Calculated properties

- H-covered Si(110) surface, apart from the reacting sites, reaction Si2H5* → SiH* + SiH4(g) (elimination from an adsorbed fragment; the group's SiH3 leaves with one of its own H atoms) at two bonded surface atoms (Si-Si2H5 and Si-H), 1.25 nm² cell: ωB97M-V//r2SCAN+rVV10 with a CCSD(T) cluster correction (remark: not checked against measurements) energy change of reaction, final state = separated products 2.28 eV
- clean (110) facet of W, reaction C6H18NSi2* + H2O → SiMe3(NHSiMe3) + OH* at a full inhibitor layer of hexamethyldisilazane (bound by SiMe3(NHSiMe3) → Si2C6H18N* + ½ H2; 2.0 per nm²), 1.48 nm² cell: r2SCAN+rVV10 (remark: this method missed its lab check on layers' densities and losses; some of the layer's molecules broke further as it was packed) reaction energy from the separated reactants to the adsorbed products -0.86 eV, net reaction energy with reactants and products at infinite separation 0.10 eV, reaction energy from the separated reactants to the separated products, with the surface annealed -0.28 eV, energy cost of desorbing the volatile by-product 0.96 eV
- SiClI(ads) → SiI(ads) + Cl(ads) on Ni-terminated δ-Ni2Si(100) (axes b < a < c): RPBE//rev-vdW-DF2 (remark: not checked against measurements; an adsorbate has partly split; a bond is so stretched that an adsorbate may be little more than its pieces) reaction energy with each species adsorbed separately 0.25 eV
- the reaction CH3Cl* → CH3* + Cl* on Si-terminated TiSi(210) (axes b < c < a): r2SCAN+rVV10//rev-vdW-DF2 (remark: not checked against measurements) reaction energy with each species adsorbed separately -1.23 eV
- surface reaction CH3C(CH2)CH3_ads → CH3C(CH2)CH2_ads + H_ads on single-crystal Mo(111): rev-vdW-DF2 (remark: not checked against measurements) reaction energy with each species adsorbed separately -0.38 eV
- the reaction CCHCHCCCO* → CCHCHCC* + CO* on Rh(211): RPBE//rev-vdW-DF2 (remark: not checked against measurements) reaction energy with each species adsorbed separately -1.48 eV
- bare Ru(0001), reaction Ti(NMe2)3* → Ti(NMe2)2* + NMe2* (further dissociation; following Ti(NMe2)4 → Ti(NMe2)3* + NMe2*; the grafted Ti is bonded to three Ru of the surface), 1.01 nm² cell: RPBE//r2SCAN+rVV10 (remark: not checked against measurements) reaction energy (ΔE_rxn) 0.56 eV, reaction energy to the product, at the best site found 0.04 eV
- surface reaction CFO_ads → CF_ads + O_ads on single-crystal Co(0001): r2SCAN+rVV10//rev-vdW-DF2 (remark: not checked against measurements) reaction energy with each species adsorbed separately -0.31 eV
- elementary step TiBr3* + * → TiBr2* + Br* on C54-TiSi2(111) with Si termination: rev-vdW-DF2 (remark: this method puts whole depositions too far uphill) reaction energy with each species adsorbed separately -0.04 eV
- OH-covered Cu2O(100) (5.6 bridging OH per nm²), a model for native Cu oxide, reaction H2 → H* + H*, 1.43 nm² cell: rev-vdW-DF2//r2SCAN+rVV10 (remark: not checked against measurements) reaction energy from the separated reactants to the adsorbed products 0.05 eV
- the reaction CH2CO* → CHCO* + H* on Pt(111): r2SCAN+rVV10//rev-vdW-DF2 (remark: not checked against measurements) reaction energy with each species adsorbed separately -0.18 eV
- CH3NH(ad) → CH3N(ad) + H(ad) on β-Mo2N(001) (Mo/N-terminated): RPBE//rev-vdW-DF2 (remark: not checked against measurements) reaction energy with each species adsorbed separately -0.09 eV